Computed values

HSE03 gives a sulfur atom occupying a selenium lattice site (site 1 of 3) in a sheet of ordered WSe1.5Te0.5 (16.7% S doping) (remark: doubtful) an electron affinity χ of 5.23 eV.

r²SCAN+D3(BJ)-ATM+SOC gives a sheet of Sn3S5Se in P31m (1 layer) (remark: doubtful) an electron affinity χ of 5.04 eV.

HSE06 gives hexagonal K6AsBi(11-20) in P-6m2 (8.9 Å thin film) an electron affinity χ of 2.60 eV.

rVV10 predicts that a sheet of GaSF in R3m (1 layer) (remark: doubtful) has an electron affinity χ of 4.00 eV.